1. Sc-Au-Zn-Ga compound ScAu₂Zn₂Ga (space group #164), (101̄0) facet, 11.6 Å slab: r²SCAN+SOC work function 4.58 eV
2. Ba-Sr-Ca compound BaSr₂Ca₄ (space group #156), (112̄0) facet, 4.0 Å slab: HSE06 work function 2.63 eV
3. La-Cu compound La₃Cu (space group #44), (100) facet, 9.0 Å slab: r²SCAN+SOC work function 2.85 eV
4. Ag-Au-Pd-Sn compound AgAuPdSn (space group #216), (110) facet, 13.8 Å slab: r²SCAN+rVV10 work function 4.61 eV
5. zirconium palladium arsenide ZrPd₇As₂ (space group #139), (100) facet, 6.1 Å slab: vdW-DF2 work function 4.86 eV
6. Sc-Ni-Cu compound ScNi₂Cu₄ (space group #139), (101) facet, 7.4 Å slab: r²SCAN work function 4.68 eV
7. SrGe, (001) film, about 10 Å thick: LDA work function 3.24 eV
8. V2Pt3Se5Te5 (space group Cm), sheet, 1 layer: r²SCAN+D3(BJ) (remark: doubtful) work function 4.74 eV
9. Au-Cu compound Au₃Cu₂, film, in (001) orientation,, ~13 Å slab cut parallel to {111} of the tetragonal parent structure, with Pd occupying the outermost Au sites: PBEsol work function 4.77 eV
10. yttrium gallium telluride Y₂GaTe (space group #63), (001) facet, 6.2 Å slab: HISS work function 2.94 eV
11. (001)-oriented alpha-neptunium surface, 3.5 Å slab: PBEsol work function 3.25 eV
12. lanthanum copper aluminum silicide LaCuAlSi₂ (space group #119), (100) facet, 4.1 Å slab: PBEsol work function 3.91 eV
13. rhodium copper selenide RhCuSe₄ (space group #10), (100) facet, 19.2 Å slab: r²SCAN work function 5.97 eV
14. Mo-Pt compound MoPt₂ (space group #71), (100) facet, 6.9 Å slab: rev-vdW-DF2 work function 5.16 eV
15. Sr-Ir-Ni-Zn compound SrIrNiZn, film, in (112̄0) orientation,, ~8 Å thick: r²SCAN work function 3.80 eV
16. yttrium niobium nitride YNbN₂ (space group #62), (010) facet, 4.9 Å slab: vdW-DF3-opt1 work function 3.50 eV